Simulation summary

## HfRuCoAl in F-43m, (110) surface, 8.6 Å film
MS-PBEl results
electronic density of states near the Fermi level (within about 0.2 eV): 0.552 states/eV per atom

## Ru3PtGeSi3 in P4mm, (110) surface plane, 4.2 Å slab
MACE-MPA-0 (machine-learned potential) results
γ_surf: 1.13 J/m²

## pyrite-type GeN2 in Pa-3, Cd-on-Ge substitution, site fraction 1/8
MACE-MPA-0+D3(BJ) (machine-learned potential) results
substitutional energy: 0.88 eV

## La3Pt2Zn4 in C2/m, neutral Zn vacancy (next to 1 Pt and 2 Zn), 27-atom cell
PBEsol results
electronic density of states near the Fermi level (within about 0.4 eV): 0.711 states/eV per atom

## ScHfRuCo in F-43m
r²SCAN+rVV10 results
volume: 15.7 Å3/atom

## YCoAl2, (001) surface slab, roughly 14 Å in thickness, outermost Al sites occupied by Si
LDA results
electronic density of states near the Fermi level (within about 0.2 eV): 0.681 states/eV per atom

## HgZn3S3Se in P3m1, Au-on-Zn substitution (site 6 of 6), site fraction 1/18
PBEsol results
remark: doubtful
total spin moment m_s of the cell: 0.287 μ_B
highest spin moment of any atom: 0.063 μ_B

## Ti5ZnGa2 in I4/mmm
MACE-MPA-0 (machine-learned potential) results
enthalpy of formation: -0.30 eV per atom